Simulation summary

| Compound | Case | Theory | Remark | Result |
|---|---|---|---|---|
| unsupported 8-cation-layer Hf0.5Zr0.5O2 (112) slab cleaved from the tetragonal P42/nmc phase | top and bottom each with 1 NH instead of O per 37 Å² cell, alternating atomic layers of Hf and Zr, (hkl) in the 3.6 × 3.6 × 5.2 Å setting | r2SCAN+rVV10 | not checked against measurements; it may have no barrier to the lower form; sensitive to the arrangement of H; only metastable | spacing between cation layers 7 and 8 (counted from the face with the higher vacuum level) 1.542 Å |
| freestanding ZrO2 membrane with (101) faces and 8 cation layers, derived from the polar oIII polymorph (Pca2_1) | polar axis ∥ c, 1 (O → 2 F)/37 Å² on each face, +/− faces defined by as-cut P | r2SCAN+rVV10 | not checked against measurements; the film left that phase as it relaxed, and what it became depends on the search | spacing between cation layers 7 and 8 (counted from the polarization's positive face) 1.499 Å |
| freestanding HfO2 membrane with (110) faces and 16 cation layers, derived from the polar oIII polymorph (Pca2_1) | bulk polarization along c, pristine surfaces | r2SCAN+rVV10 | not checked against measurements | spacing between cation layers 7 and 8 (counted from the surface, mean of both faces) 1.565 Å; spacing between cation layers 8 and 9 (counted from the surface, mean of both faces) 2.048 Å |